Formula & Case & Theory & Remark & Highest filled level relative to the vacuum (on the atom's side) [eV] & Lowest empty level relative to the vacuum (on the atom's side) [eV] \\
\hline
isolated Ca atom on defective free-standing ML GaSe (one V_Se, upper face) & where it lands from above, in a periodic sheet of 63 atoms & HSE06+rVV10 on r2SCAN+rVV10 geometries & - & -4.80 & -3.06 \\
Pt adatom on freestanding h-BN monolayer with a B vacancy, biaxially stretched by 6% & where it lands, in a periodic sheet of 71 atoms & r2SCAN+rVV10 & - & -4.82 & -4.15 \\
one Ta atom on free-standing monolayer h-BN with a four-atom hole (one N and its three neighbours) whose 6 rim atoms each carry one H & where it lands, in a periodic sheet of 74 atoms & HSE06+rVV10 on r2SCAN+rVV10 geometries & - & -4.17 & -2.29 \\
one Li atom on substrate-free monolayer 1H-MoS$_2$ with an isolated O_S point defect in the top S sublayer & where it lands from above, in a periodic sheet of 81 atoms & HSE06+rVV10 on r2SCAN+rVV10 geometries & the spin state depends on the k-mesh & -4.26 & -3.96 \\
single Ta atom on freestanding monolayer 1H-MoS$_2$ with one Mo and its six coordinating S atoms removed & where it lands, in a periodic sheet of 74 atoms & r2SCAN+rVV10 & - & -5.84 & -5.75 \\
one Cr atom on free-standing monolayer 1H-MoSe2 with one Mo vacancy & where it lands, in a periodic sheet of 80 atoms & r2SCAN+rVV10 & - & -5.54 & -4.49 \\
one Rh atom on suspended single-layer 1H-WS$_2$ with two adjacent S2 double vacancies, each an empty column & where it lands, in a periodic sheet of 77 atoms & r2SCAN+rVV10 & - & -5.45 & -4.92 \\
lone tin adatom on suspended monolayer 1H-WSe$_2$ with a tungsten monovacancy & where it lands from above, in a periodic sheet of 80 atoms & r2SCAN+rVV10 & - & -4.86 & -4.44 \\